Computed values

Task: estimate the r2SCAN ΔSCF on r2SCAN+rVV10 geometries result for a surface Al atom (bonded to 5 O; 0.9 Å below the surface's top heavy atom) of bare amorphous Al2O3 (remark: one small patch, and a learned potential made the glass).
Answer: binding energy offset of the aluminum 2p3/2 photoemission peak from the substrate's own peak -0.22 eV, Al 2p3/2 BE shift from the substrate line (initial-state part only) -0.47 eV and final-state term of ΔEB(Al 2p3/2) relative to the substrate peak 0.25 eV